First-principles data

Formula	Space group	Theory	Result
Sr2MgAg2	P4/mbm	r2SCAN meta-GGA	free-carrier plasma frequency 4.27 eV; square root of the mean-square Fermi velocity 5.89 ×10⁵ m/s; bulk resistivity × electron mean free path 17.4 ×10⁻¹⁶ Ω m²; ħω_p,min 3.93 eV; ωp,max 4.43 eV; ρλ product along the best axis 16.4 ×10⁻¹⁶ Ω m²
Sr3PbNiO6	R-3c, no. 167	r²SCAN+U	mean Bader atomic volume of strontium 16.1 Å³; mean Bader atomic volume of lead 15.5 Å³; mean Bader atomic volume of nickel 8.6 Å³; mean Bader atomic volume of oxygen 13.7 Å³
dysprosium monoantimonide	Fm-3m, no. 225	r²SCAN+rVV10	PDOS(EF) of dysprosium 5d orbitals per eV per atom of Dy 0.13; PDOS(EF) of antimony 5s orbitals per eV per atom of Sb 0.00; PDOS(EF) of antimony 5p orbitals per eV per atom of Sb 0.091
Rh6IrPt5	Immm	r2SCAN meta-GGA	ΔHf -0.02 eV atom⁻¹
SrCoPuO5	C2/c, no. 15	r²SCAN+U	magnitude of ms(Co) with SOC 2.41 μ_B; magnitude of ms(Pu) with SOC 2.01 μ_B; net spin magnetic moment including spin–orbit interaction 4.87 μB per formula unit
Pd2Cu3Au3	Immm, no. 71	r2SCAN meta-GGA	ε″ (interband, 3 eV) 9.2; ε″ (interband, 5 eV) 4.7
PdSb2O4	P4/ncc	r2SCAN meta-GGA	width of the hyperbolic frequency range 0.00 eV; average interband dielectric loss factor ε″ over the 800–2500 nm band 0.77
Sc2NiAl8	P4/mmm	r2SCAN meta-GGA	mean Bader atomic volume of scandium 11.4 Å³; mean Bader atomic volume of nickel 29.1 Å³; mean Bader atomic volume of aluminum 16.1 Å³
Zr6SnSb2	P-62m, no. 189	r2SCAN meta-GGA	PDOS(EF) of zirconium 4d orbitals per eV per atom of Zr 0.36; PDOS(EF) of tin 5s orbitals per eV per atom of Sn 0.004; PDOS(EF) of tin 5p orbitals per eV per atom of Sn 0.036; PDOS(EF) of antimony 5s orbitals per eV per atom of Sb 0.002; PDOS(EF) of antimony 5p orbitals per eV per atom of Sb 0.039
K2SrGeCl6	R3, no. 146	r²SCAN+rVV10	in-plane electron effective mass m*ab 1.7 m0; conduction-band effective mass along c 1.4 m0
Cs2AgF3	C2/c, no. 15	r2SCAN meta-GGA	mean Bader atomic volume of cesium 35.4 Å³; mean Bader atomic volume of silver 23.2 Å³; mean Bader atomic volume of fluorine 17.1 Å³
MnRhAu2	I-4m2, no. 119	r2SCAN meta-GGA	largest sphere-integrated spin magnetic moment 4.17 μ_B
Pd8Ge	I4/mmm, no. 139	r2SCAN meta-GGA	Pd 4d orbital occupancy per atom 9.3; barycentre of the filled part of the Pd 4d band referenced to the Fermi energy -2.62 eV; Ge 4s orbital occupancy per atom 1.4; barycentre of the filled part of the Ge 4s band referenced to the Fermi energy -9.12 eV; Ge 4p orbital occupancy per atom 2.5; barycentre of the filled part of the Ge 4p band referenced to the Fermi energy -4.38 eV
InSn2Se4	I-42d, no. 122	r²SCAN+rVV10	ΔHf -0.47 eV atom⁻¹
SrCeO2I	Cmcm, no. 63	r²SCAN+U	abs(CQ) for O 0.615 MHz; max. NQR freq. (O) 0.183 MHz; Vzz at the I nucleus -2.45 ×10²¹ V/m²; asymmetry parameter of the electric field gradient at I 0.12; abs(CQ) for I 40.7 MHz; max. NQR freq. (I) 12.2 MHz
In3Ga11	Immm, no. 71	r2SCAN meta-GGA	optical absorption per unit volume of a small spherical particle in water between 400 and 700 nm 3.3 μm²/μm³; optical absorption per unit volume of a small spherical particle in water between 700 and 1350 nm 1.0 μm²/μm³